At the DFT (r2SCAN) level, ScRh3O6 (P21/c, No. 14) shows a heat of formation of -1.61 eV/atom.

At the DFT (r2SCAN) level, ScGaSiO5 (P-1, No. 2) shows a heat of formation of -2.95 eV/atom.